Computed values

V$_{5}$AgC$_{2}$ (No. 71) by PET-MAD-S 1.6 (machine-learned potential) -> energy of formation -0.3 eV/atom
Ta$_{4}$CrFe$_{3}$ (No. 139), I4/mmm order with 42% unlike pairs by r2SCAN (remark: doubtful) -> energy of formation 0.0 eV/atom